{"formula": "La2CoInGa", "sg": "P4/mmm", "xc": "r2SCAN", "magnetization M [μ_B/atom]": 0.0}